PBEsol run on CsTl₂NbTe₄ (I4̄2m), (100) slab, slab thickness = 12.3 Å finished: surface energy = 0.17 J m-2
HSE06 run on Mg₂Ru₂P (P4/mbm), (100) slab, slab thickness = 6.0 Å (remark: doubtful: it includes the strain energy of another functional's geometry) finished: surface energy = 1.89 J m-2
r2SCAN run on HfCu4Zn4 (I4/mmm), (100) surface, 12.6 Å film finished: surface energy = 1.62 J m-2
MACE-MPA-0 (machine-learned potential) run on Hf₈Al (I4/mmm), (101) slab, slab thickness = 7.8 Å finished: surface energy = 1.87 J m-2
PBEsol run on Pt₃S₂Se₂Te₂ (C2/m), (010) slab, slab thickness = 7.7 Å finished: surface energy = 0.92 J m-2
r²SCAN+SOC run on Hf₂ZrN (Cmmm), (100) slab, slab thickness = 9.6 Å finished: surface energy = 1.89 J m-2
HSE06 run on Ba₂Mn₃As₂O₂ (I4/mmm), (100) slab, slab thickness = 5.9 Å (remark: not the ground state; doubtful: it includes the strain energy of another functional's geometry) finished: surface energy = 0.77 J m-2
PET-OMat-S (machine-learned potential) run on La₆RhCo₂ (P3̄1m), (112̄0) slab, slab thickness = 3.5 Å finished: surface energy = 0.86 J m-2
r²SCAN+D3(BJ) run on ZrTaCSn (P3̄m1), (112̄0) slab, slab thickness = 8.2 Å finished: surface energy = 2.33 J m-2
SCAN+rVV10 run on TiGa (I4₁/amd), (001) slab, slab thickness = 9.6 Å (remark: doubtful: it includes the strain energy of another functional's geometry) finished: surface energy = 1.76 J m-2
PBEsol run on Ti₂TaAl₃ (Cmmm), (010) slab, slab thickness = 11.9 Å finished: surface energy = 1.76 J m-2
vdW-DF-cx run on Heusler MnFe₂Al, (110) slab, slab thickness = 7.9 Å (remark: not the ground state; doubtful: it includes the strain energy of another functional's geometry) finished: surface energy = 3.19 J m-2